Compound	Space group	Case	Functional	Remark	Result
monoclinic Ag2HgSiS2Se2	C2	Sb-on-Se substitution, 1 of 8 replaced	DFT-r2SCAN	-	lattice constant a 12.99 Å; lattice constant b 5.719 Å; lattice constant c 5.758 Å; mean distance from the doped site to its nearest neighbour 2.564 Å; change in volume per atom 0.926 %
monoclinic Pb3Cd3S4Se2	Cm	In-on-Cd substitution (next to 4 S), 1 of 9 replaced	DFT-PBEsol	-	computed widest gap near the Fermi level 0.534 eV; computed gap between filled and empty levels 0.000 eV
rhombohedral AlBN2(11-20)	R3m	7.1 Å thick layer	DFT-r2SCAN	-	surface energy 1.47 J/m²
tetragonal CrPd4Au4(110)	I4/mmm	11.9 Å thick layer	AM05	not the ground state; doubtful: it includes the strain energy of another functional's geometry	surface energy 1.51 J/m²
monoclinic NbB3	C2/c	-	vdW-DF2	-	density of states within about 0.4 eV of the Fermi level 0.256 states/eV per atom
monoclinic La2Cu2Ga	C2/m	Ag-on-Cu substitution, 1 of 14 replaced	DFT-PBEsol	-	density of states within about 0.4 eV of the Fermi level 0.886 states/eV per atom
tetragonal Nb5Te4	I4/m	-	EV93	-	density of states within about 0.4 eV of the Fermi level 0.633 states/eV per atom
orthorhombic CoPt3(110)	Pmmm	4.4 Å thick layer	MEAM (force field)	-	surface energy 1.75 J/m²